Within r2SCAN+rVV10, a tetragonal P4mm PbTiO3(001) ferroelectric capacitor with Pt(001) electrodes under short-circuit boundary conditions (17 cation planes thick, ending in TiO2, fcc Pt strained to fit the film, abrupt single-domain model, with Hf in place of all the outermost cations at its top interface, polarized away from the top interface, planes counted from the interface that the polarization points away from) (remark: not checked against measurements) is found to have an out-of-plane polar offset Δz(cation–anion) at cation plane 7 of 0.34 angstrom, an out-of-plane polar offset Δz(cation–anion) at cation plane 8 of 0.48 angstrom, an out-of-plane polar offset Δz(cation–anion) at cation plane 9 of 0.34 angstrom, an out-of-plane polar offset Δz(cation–anion) at cation plane 10 of 0.48 angstrom, an out-of-plane polar offset Δz(cation–anion) at cation plane 11 of 0.34 angstrom and an out-of-plane polar offset Δz(cation–anion) at cation plane 12 of 0.47 angstrom.
a short-circuited VN(001)/PbTiO3(001)/VN(001) heterostructure with PbTiO3 in the tetragonal P4mm phase (17 cation planes thick, ending in PbO, rock-salt VN strained to fit the film, abrupt single-domain model, planes counted from the interface that the polarization points away from) was studied in r2SCAN+rVV10 (remark: not checked against measurements; the electrode is strained by up to 5.3%), where its out-of-plane polar offset Δz(cation–anion) at cation plane 7 equals 0.49 angstrom, its out-of-plane polar offset Δz(cation–anion) at cation plane 8 equals 0.35 angstrom, its out-of-plane polar offset Δz(cation–anion) at cation plane 9 equals 0.49 angstrom, its out-of-plane polar offset Δz(cation–anion) at cation plane 10 equals 0.35 angstrom, its out-of-plane polar offset Δz(cation–anion) at cation plane 11 equals 0.48 angstrom and its out-of-plane polar offset Δz(cation–anion) at cation plane 12 equals 0.34 angstrom.
a wurtzite AlN(0001) thin film sandwiched between IrAl(110) electrodes under short-circuit conditions (8 cation planes thick, CsCl-type IrAl strained to fit the film, abrupt single-domain model, polarized from bottom to top, with one N moved from the film's outermost layer into the electrode at the bottom interface, one per 83 Å², neutral cell, planes counted from the interface that the polarization points away from) was studied in r2SCAN+rVV10 (remark: not checked against measurements; the electrode is strained by up to 5.8%; an electrode reconstructed), where its out-of-plane polar offset Δz(cation–anion) at cation plane 7 equals 0.59 angstrom and its out-of-plane polar offset Δz(cation–anion) at cation plane 8 equals 0.62 angstrom.
Within r2SCAN+rVV10, a shorted capacitor of wurtzite Al0.67Sc0.33N (0001) between Zr(0001) electrodes (8 cation planes thick, ordered alloy with zigzag chains of the rarer cation, hcp Zr strained to fit the film, single domain, planes counted from the interface that the polarization points away from) (remark: not checked against measurements; an interface reacted) is found to have an out-of-plane polar offset Δz(cation–anion) at cation plane 7 of 0.50 angstrom and an out-of-plane polar offset Δz(cation–anion) at cation plane 8 of -0.91 angstrom.
tetragonal (P4mm) PbTiO3(001) sandwiched between RuO2-terminated SrRuO3(001) electrodes under short-circuit conditions (17 cation-containing layers counted from one interface to the other in the polarization direction, PbO facing the electrodes, film at -1% equibiaxial strain, cubic SrRuO3 perovskite strained into registry with it, atomically abrupt, monodomain) was studied in r2SCAN+rVV10 (remark: not checked against measurements), where its out-of-plane polar offset Δz(cation–anion) at cation plane 7 equals 0.38 angstrom, its out-of-plane polar offset Δz(cation–anion) at cation plane 8 equals 0.31 angstrom, its out-of-plane polar offset Δz(cation–anion) at cation plane 9 equals 0.38 angstrom, its out-of-plane polar offset Δz(cation–anion) at cation plane 10 equals 0.31 angstrom, its out-of-plane polar offset Δz(cation–anion) at cation plane 11 equals 0.38 angstrom and its out-of-plane polar offset Δz(cation–anion) at cation plane 12 equals 0.31 angstrom.
Within r2SCAN+rVV10, a wurtzite AlN(0001) thin film sandwiched between NiAl(110) electrodes under short-circuit conditions (ferroelectric thickness 8 cation layers, mismatch strain applied to CsCl-type NiAl, abrupt junctions, one domain, layer 1 next to the electrode that P points away from) (remark: not checked against measurements; the electrode is strained by up to 6.0%) is found to have an out-of-plane polar offset Δz(cation–anion) at cation plane 7 of 0.60 angstrom and an out-of-plane polar offset Δz(cation–anion) at cation plane 8 of 0.63 angstrom.
Within r2SCAN+rVV10, a tetragonal P4mm BaTiO3(001) ferroelectric capacitor with Al(001) electrodes under short-circuit boundary conditions (16 cation planes thick, ending in TiO2 below and BaO above, fcc Al strained to fit the film, abrupt single-domain model, polarized away from the top interface, planes counted from the interface that the polarization points away from) (remark: not checked against measurements; an electrode reconstructed) is found to have an out-of-plane polar offset Δz(cation–anion) at cation plane 7 of 0.12 angstrom, an out-of-plane polar offset Δz(cation–anion) at cation plane 8 of 0.13 angstrom, an out-of-plane polar offset Δz(cation–anion) at cation plane 9 of 0.10 angstrom, an out-of-plane polar offset Δz(cation–anion) at cation plane 10 of 0.11 angstrom, an out-of-plane polar offset Δz(cation–anion) at cation plane 11 of 0.07 angstrom and an out-of-plane polar offset Δz(cation–anion) at cation plane 12 of 0.06 angstrom.
tetragonal (P4mm) BaTiO3(001) sandwiched between SrO-terminated SrVO3(001) electrodes under short-circuit conditions (17 cation planes thick, ending in TiO2, cubic perovskite SrVO3 strained to fit the film, abrupt single-domain model, planes counted from the interface that the polarization points away from) was studied in r2SCAN+rVV10 (remark: not checked against measurements), where its out-of-plane polar offset Δz(cation–anion) at cation plane 7 equals 0.11 angstrom, its out-of-plane polar offset Δz(cation–anion) at cation plane 8 equals 0.09 angstrom, its out-of-plane polar offset Δz(cation–anion) at cation plane 9 equals 0.11 angstrom, its out-of-plane polar offset Δz(cation–anion) at cation plane 10 equals 0.09 angstrom, its out-of-plane polar offset Δz(cation–anion) at cation plane 11 equals 0.11 angstrom and its out-of-plane polar offset Δz(cation–anion) at cation plane 12 equals 0.09 angstrom.